| Crystal | Symmetry | Method | Remark | Result |
|---|---|---|---|---|
| Pa2UAl | P42/mmc | r2SCAN meta-GGA | - | maximum magnetic moment on an individual atom 1.67 μ_B; Js 0.00 T; unsigned degree of spin polarisation at EF 0.0 %; E(lowest non-FM order) − E(FM) -48 meV per magnetic atom |
| (C4N2Cl4)(Cl2)2 | P-1 | r2SCAN+D4 | - | calculated VBM–CBM gap 2.82 eV |
| Ni7O8 | P-1 | r2SCAN+U | - | volume 9.5 Å^3/atom |
| CaLa2GeO6 | P21/c | DFT (PBE) | - | E_form -2.84 eV per atom |
| PtIrV6 | Pm-3 | r2SCAN meta-GGA | - | volume 13.6 Å^3/atom |
| příbramite (copper antimony diselenide) | - | r2SCAN+D4 | - | volume 23.5 Å^3/atom |
| Mn3BaO4 | P63mc | r2SCAN+U | - | calculated lowest direct bandgap 1.44 eV |
| MnCs3F7 | P4/mbm | r2SCAN meta-GGA | the magnetic order is undecided | maximum magnetic moment on an individual atom 2.44 μ_B; Js 0.16 T |